Simulation summary

Pbcn HfO2, lattice-matched to the polar phase's (001) plane under -1% biaxial strain, in its own preferred orientation by energy | r2SCAN+rVV10 | effective coordination number of Hf 5.8 | mean bond length of Hf 2.083 Å | effective coordination number of O 2.9 | mean bond length of O 2.083 Å